DFT results

LDA gives a neutral He interstitial in AlSb in P42/mnm (32-atom cell, Al-rich) (remark: doubtful: it includes the strain energy of another functional's geometry) a formation energy E_f of 0.24 eV.

r2SCAN predicts that AsC2GaMn4(11-20) in No. 187 (t_film = 7.3 Å) has a N(E) within ~0.2 eV of EF of 0.442 states/eV per atom, a DOS spin polarization near EF of -4.30 % and a maximum site-projected spin moment of 2.964 μB.